Simulation summary

Compound; Symmetry; Functional; Result
B2CaLi4O6; Pnnm; r²SCAN; "electron DOS mass mde 0.65 m_0; Nc at 300 K 1.3e+19 cm⁻³; energy separation to the next conduction band 0.74 eV; mh 14 m_0; DOS effective mass m*_DOS (holes) 20 m_0; NV (300 K) 2.3e+21 cm⁻³"
Al3GaSc3; Imm2; r²SCAN; "free-carrier plasma frequency 3.77 eV; Fermi velocity vF (rms) 4.57 ×10⁵ m/s; product of resistivity and mean free path 17.1 ×10⁻¹⁶ Ω m²; ħω_p,min 2.66 eV; maximum plasma frequency 5.05 eV; ρλ product along the best axis 10.3 ×10⁻¹⁶ Ω m²"
Ag5Ga4; Immm; r²SCAN; "first-neighbor distance r(Ag–Ga) 2.83 Å; Ag–Ag nearest-neighbor distance 2.85 Å"
Br2Cl2Li2V; Cmmm; r2SCAN+U; "mean Bader atomic volume of lithium 3.9 Å³; mean Bader atomic volume of vanadium 11.7 Å³; mean Bader atomic volume of bromine 34.0 Å³; mean Bader atomic volume of chlorine 30.6 Å³"
GeI2SmY; P3m1; r2SCAN+rVV10 shifted to the HSE06 gap; "refractive index in the long-wavelength limit 3.39; high-frequency dielectric constant 11.5; RI at 589 nm 2.37; long-wavelength birefringence 0.833; birefringence at 589 nm 1.374; E_onset (direct absorption, α = 1/μm) 0.87 eV"
V3S4; C2/m; r²SCAN; "mean Bader atomic volume of vanadium 9.7 Å³; mean Bader atomic volume of sulfur 21.8 Å³"
C5H5O2N3; P2_1/m; HSE; "theoretical minimum direct band gap 5.34 eV; theoretical Eg^SOC 5.23 eV"
GaMg2N4Ta; Pmn2_1; r²SCAN; r2SCAN band gap without spin-orbit coupling 3.58 eV